Within optB86b-vdW, InAl (Cmmm) is found to have a density of states within about 0.2 eV of the Fermi level of 0.470 states/eV per atom and a mean Fermi velocity of 14.25 10⁵ m/s.

cubic RuNi2Ga (No. 225) (P = 8 GPa) was studied in DFT-PBE, where its density of states within about 0.2 eV of the Fermi level equals 1.390 states/eV per atom, its mean Fermi velocity equals 1.584 10⁵ m/s, its spin polarisation near the Fermi level equals -45.26 % and its largest spin moment on one atom equals 0.579 μB.